Calculated properties

We ran HISS + one-dimensional multiphonon theory with HSE06 coupling on the (Lu_Hf + Lu_Hf) complex in monoclinic HfO2 (No. 14) (total magnetization (μB): 1 for q = -1, 0 for q = -2, metastable minimum for q = -1) (remark: one charge is never the lowest (negative U); the pair isn't bound at some charges; the host also self-traps holes; from an extrapolated curve; near or past the s-wave limit, so it only shows fast capture; such values missed their lab check badly, and real capture can be far faster) and found that its hole capture cross-section σp at room temperature via direct multiphonon emission, defect charge q = -2 before capture is 6.5e-12 cm².
We ran HSE06 on r2SCAN geometries on an O atom (of a hydroxyl; neighbours Ga at 1.91 Å (which has 4 O), Zn at 2.08 Å (4 O), Zn at 2.18 Å (5 O); H at 0.971 Å; 0.97 Å from the defect) at interstitial H (charge -1; as a hydroxyl; nearest metals Ga at 2.4 Å, Zn at 2.6 Å, Zn at 2.7 Å, Zn at 2.8 Å and Zn at 2.8 Å) in amorphous GaZnO_x (Ga/Zn = 1/5) (remark: such values missed their lab check; a learned potential made the glass; metals trap two of the electrons, and in HSE06 such forms are almost never as stable as charge +1; includes a lasting rearrangement of the glass) and found that its C_Q(¹⁷O) is -6.62 MHz and its quadrupolar asymmetry is 0.77.
When HF cleavage of Si-C in SiF3-C2H5(aq), a cluster model of a low-κ film as made or after plasma (3 additional explicit water molecules, 1 M etchant, associative mechanism) is calculated with PBE0-D3(BJ)/SMD//B3LYP-D4 (remark: this method missed its lab check), the Gibbs free energy barrier at 25 °C (largest rise from the reactants or any preceding minimum) is 134.1 kJ/mol and the log10 of the Eyring rate constant per bond (s⁻¹) at 25 °C and 1 M etchant is -10.7.
We ran r²SCAN on a Ga atom (bonded to 4 O; 3.27 Å from the defect) at interstitial H (charge +1; as a hydroxyl; nearest metals Zn at 2.4 Å, Ga at 2.4 Å, Zn at 2.6 Å, In at 2.7 Å and Ga at 3.3 Å) in amorphous In-Ga-Zn oxide (In:Ga:Zn = 1:1:4) (remark: such values missed their lab check; a learned potential made the glass; includes a lasting rearrangement of the glass) and found that its C_Q (e²qQ/h) of ⁷¹Ga is 6.7 MHz and its quadrupolar asymmetry is 0.87.
We ran HSE on the (Ga_Al + Va_Al) complex in aluminum nitride (AlN) (total magnetization (μB): 1 for q = -2, 0 for q = -3, metastable minimum for q = -2) and found that its mass-weighted lattice relaxation ΔQ between the -2 and -3 charge states is 1.63 amu^½ Å and its maximum ionic displacement between the -2 and -3 charge states is 0.14 angstrom.
We ran HSE on the (F_O + La_Hf) complex in hafnium zirconium oxide (HfZrO4) (No. 7) (polar orthorhombic phase, Hf and Zr in alternate (001) planes, charge +1, spin 1/2, on the O site with 1 Hf and 2 Zr at a mean 2.11 Å, about C1 symmetry, nucleus: Zr with 7 O at 2.01 to 2.35 Å, 2.11 Å from the atom with the most spin) (remark: a lower, rearranged state exists; the isotropic part lacks core polarization) and found that its ⁹¹Zr dipolar hyperfine term T (A∥ = a_iso + 2T) is 0.91 MHz.
We ran optB88-vdW//rev-vdW-DF2 on the reaction Ru(CH2CHCHCH2)(CO)3* → Ru(CH2CHCHCH)(CO)3* + H* on Ru(0001) precovered with 7.5 CO per nm² (1.59 nm² cell) (remark: the same calculation in rev-vdW-DF2 missed its lab check on clean surfaces' barriers; it binds differently on the clean surface) and found that its transition-state energy relative to that on the clean surface, both referenced to the gas phase is 1.80 eV.
We ran rev-vdW-DF2 on the reaction Ti(N(CH3)2)4(g) → Ti(s) + 4 HCN(g) + 2 H2(g) + 4 CH4(g) (remark: this method missed its lab check, putting depositions too far uphill) and found that its reaction energy (electronic) is 7.04 eV, its Gibbs reaction energy at 200 °C, all gases at 1 bar each is -0.01 eV, its Gibbs reaction energy at 300 °C, all gases at 1 bar each is -1.28 eV and its Gibbs reaction energy at 400 °C, all gases at 1 bar each is -2.53 eV.
When gaseous Zr(NMe2)(OH)3 (name: (dimethylamido)trihydroxozirconium) is calculated with G0W0@ωB97X-D3(BJ)//ωB97X-D3(BJ) (remark: not checked against measurements), the ionization energy of occupied level 7, counted from the highest, degenerate levels grouped is 12.1 eV, the ionization energy of occupied level 8, counted from the highest, degenerate levels grouped is 12.9 eV, the ionization energy of occupied level 9, counted from the highest, degenerate levels grouped is 13.7 eV, the ionization energy of occupied level 10, counted from the highest, degenerate levels grouped is 14.9 eV, the ionization energy of occupied level 11, counted from the highest, degenerate levels grouped is 15.2 eV and the ionization energy of occupied level 12, counted from the highest, degenerate levels grouped is 15.5 eV.
We ran rev-vdW-DF2 on the reaction Co(iPr-amd)2(g) + 3/2 chd(g) → Co(s) + 21/2 C2H4(g) + 4 HCN(g) (chd: 1,3-cyclohexadiene, iPr-amd: N,N'-diisopropylacetamidinate) (remark: this method missed its lab check, putting depositions too far uphill) and found that its reaction energy (electronic) is 12.48 eV, its Gibbs reaction energy at 200 °C, all gases at 1 bar each is 1.76 eV, its Gibbs reaction energy at 300 °C, all gases at 1 bar each is -0.23 eV and its Gibbs reaction energy at 400 °C, all gases at 1 bar each is -2.19 eV.
When a Sn atom (in H2Sn; bonded to 2 H, and to 3 Cu of the surface) of reacted SnH4 (split into H2Sn (on Cu) and 2 × H (on Cu)) on bare Cu(111) (coverage 1.14 per nm²) is calculated with PBEsol ΔSCF on r2SCAN+rVV10 geometries (remark: its lab check passed, but had no case like this; its calibration, in a metal, may not carry over; other products may be lower), the EB(Sn 3d5/2) (EF = 0, calibrated to one experimental line) is 484.91 eV.
When a random O atom in a-InGaZnO4 (cooling rate 270 K/ps) (non-defective) is calculated with LAK with a full core hole on r2SCAN geometries (remark: such values missed their lab check; a learned potential made the glass), the 64-site average of the O K-shell photoabsorption threshold Eth (0.25 Mb crossing, 1 eV smearing, calibrated to the experimental ZnO peak position) is 531.93 eV, the lowest O K-edge XAS onset energy among 64 sites (at a cross section of 0.25 Mb, broadened by 1 eV, aligned to the experimental ZnO peak) is 530.57 eV, the highest site-resolved O K-edge NEXAFS onset (64 sites, threshold of 0.25 Mb, spectra broadened by 1 eV and calibrated to the experimental peak of ZnO) is 532.70 eV, the 1σ scatter of the O K-edge XAS onset over 64 sites is 0.46 eV, the onset energy of oxygen K-shell absorption (0.25 Mb crossing, 1 eV spectral broadening, calibrated with the measured ZnO peak, average of the 3 atoms with bonds to 2 Ga and 1 Zn) is 532.40 eV and the photon energy at which the O K-edge absorption cross-section rises to 0.25 Mb (mean of the 4 sites where the absorber is bonded to 3 Ga, 1 eV broadening, calibrated on the experimental ZnO peak) is 532.50 eV.
We ran HSE on the (Va_Si + F_i) complex in 4H-SiC (most stable geometry for each charge state) (remark: not checked against measurements) and found that its algebraically smallest eigenvalue of Pij, the elastic dipole tensor, in the -2 charge state with EF at the valence-band edge (positive if the crystal expands) is 8.1 eV, its P2 (principal elastic dipole components ordered P1 ≤ P2 ≤ P3, positive = expansive), q = -2, EF = E_VBM is 10.7 eV and its largest principal value of the elastic dipole tensor in charge state -2 with the Fermi level at the VBM (positive for lattice expansion) is 20.1 eV.
When wz-ZnO:Na,Sc with 8.33% Na and 8.33% Sc as percentages of all cation sites (zero stress, one Zn40Na4Sc4O48 special quasirandom structure (SQS)) is calculated with r2SCAN+rVV10 (remark: not checked against measurements), the electromechanical coupling coefficient k_t² is 13.2 %.
When vacancy-assisted K migration in Al3Sc intermetallic (No. 221) (replacing aluminum, with an aluminum-site vacancy as its partner) is calculated with PBEsol on r2SCAN geometries (remark: the same calculation in r2SCAN missed its lab check), the extrinsic diffusion activation energy (fixed vacancy concentration) is 0.80 eV.
When an O atom (bonded to 2 H at 0.97 to 1.03 Å and 1 Si at 1.76 Å; bonded to the added H; 5.8 Å into the amorphous SiO2 from the interface) at interstitial H (charge +1; 4.9 Å into the amorphous SiO2 from the interface) in a stack of SiO2 on Si0.75Ge0.25(110) biaxially strained to the Si lattice constant is calculated with HSE (remark: one small model of the interface), the IAO partial charge on O in the ground state is -0.67 e.
When the (Mg_Ti + H_i) complex in tetragonal SrTiO3 (charge 0, spin 1/2, about C1 symmetry, nucleus: H with 1 O at 0.97 Å, 1 Mg at 2.00 Å and 2 Sr at 2.43 to 2.44 Å, part of the defect, 2.69 Å from the atom with the most spin) is calculated with DD-PBE0 on HSE06 geometries (remark: this charge is never the stable one; some of the distortion may be the host's own), the isotropic ¹H HFCC a_iso is 0.15 MHz, the electron–nuclear dipolar coupling A_dip of ¹H (A∥ = A_iso + 2A_dip) is 2.60 MHz and the Voronoi atomic spin population ρ is -0.001 electrons.
We ran DFT-LDA on wz-ZnO:Na,B with 8.33% Na and 8.33% B as percentages of all cation sites (stress-free, Zn40Na4B4O48 SQS supercell, one configuration, monodomain) (remark: not checked against measurements) and found that its C11 is 175 GPa, its C12 is 105 GPa, its C13 is 98 GPa, its C33 is 190 GPa and its C44 is 36 GPa.
When an In atom (bonded to 5 O; 3.10 Å from the defect) at an O vacancy with one H 2.6 Å away (charge -1; as H on metal; the missing O was bonded to 2 In and 1 Ga; the metals nearest to the vacant site are Ga at 1.6 Å, In at 1.9 Å, In at 2.0 Å, Ga at 3.6 Å and In at 3.7 Å) in amorphous InGaO_x (In/Ga = 1/1) is calculated with r²SCAN (remark: such values missed their lab check, which had only other elements; a learned potential made the glass; metals trap two of the electrons, and in HSE06 such forms are almost never as stable as charge +1), the indium-115 quadrupolar coupling C_Q is -211 MHz and the quadrupolar asymmetry is 0.43.
As measured, ZnTe (zincblende, F-43m) has a defect level above the valence band of 149 meV (for Cu, acceptor, Cu on Zn site). When Cu_Zn in zinc telluride (ZnTe) (most stable geometry for each charge state) is calculated with r²SCAN (remark: not checked against measurements), the trap level Et − Ev (-/0) is 0.17 eV, the rate of change with pressure of ET − EV for the (0/-1) level is -8 meV/GPa and the linear pressure coefficient of E_CBM − ε(0/-1) is 109 meV/GPa.
We ran binary-encounter-Bethe (BEB) theory on G0W0 levels//ωB97X-D3(BJ) on gaseous Co(CO)(NO)(CNMe) (name: carbonyl(methyl isocyanide)(nitrosyl)cobalt) (remark: not checked against measurements; spin-contaminated) and found that its σ_max (total electron-impact ionization) is 17.6 Å² and its electron energy at the peak of the ionisation cross section is 92 eV.
We ran ωB97X-D3(BJ) on the insertion SnCl4(g) + SiHCl(g) → Sn(SiHCl2)Cl3(g) and found that its entropy of reaction at 298 K and 1 bar is -150.4 J/(mol K) and its change in zero-point energy on reaction is 10.6 kJ/mol.
When a slab model of the monoclinic HfO2 (-111) surface (P21/c, free-standing, 6 cation layers) (each face with 2 H2O taken up, 2 La-for-Hf substitution plus 1 O vacancy per 44 Å² cell, dopants in the slab center) is calculated with PBEsol on r2SCAN+rVV10 geometries (remark: not checked against measurements; sensitive to the arrangement of H), the absolute change on doping in the vacuum-level difference between the two faces is 0.29 eV.
We ran r²SCAN on Mg-Ta co-doped Pbcn Hf0.5Zr0.5O2 (6.25 cat.% Mg, 12.5 cat.% Ta) (zero stress, one Hf13Zr13Ta4Mg2O64 special quasirandom structure (SQS)) (remark: not checked against measurements) and found that its smallest of the three pseudocubic lattice parameters is 4.905 angstrom, its intermediate pseudocubic lattice parameter is 5.205 angstrom and its longest pseudocubic lattice parameter is 5.720 angstrom.